Calculated properties

We ran hybrid DFT (HSE06) on interstitial O in wurtzite GaN (P63mc) (charge -1, spin 1/2, about Cs symmetry, nucleus: Ga with 5 N at 1.97 to 2.27 Å, 2.27 Å from the atom with the most spin) (remark: this charge is never the stable one; the isotropic part lacks core polarization) and found that its gallium-69 contact hyperfine constant is -96.2 MHz and its ⁶⁹Ga anisotropic hyperfine parameter b (A∥ = a + 2b) is 6.30 MHz.